Calculated properties

α-aluminium oxide, (0001) slab, 8.8-Å-thick slab
functional: HSE06@PBE
theoretical electronic band gap: 6.38 eV
experiment: bulk Al2O3 (hR10, R-3c): band gap = 8.7 eV (ceramic, >99% purity)